Calculated properties

When Mg incorporated on the Hf sublattice (MgHf) in ferroelectric orthorhombic hafnium oxide (charge -1, spin 1/2, about C1 symmetry, nucleus: O with 2 Hf at 1.99 to 2.07 Å and 1 Mg at 2.15 Å, 2.67 Å from the atom with the most spin) is calculated with hybrid DFT (HSE06) (remark: this charge is never the stable one; the electron may be partly the host's own), the ¹⁷O principal hyperfine coupling constant (smallest in magnitude) is 0.08 MHz, the intermediate-magnitude principal value of the ¹⁷O hyperfine tensor is 0.29 MHz, the oxygen-17 hyperfine interaction tensor eigenvalue farthest from zero is -19.0 MHz and the A_iso^core(¹⁷O) is 5.15 MHz.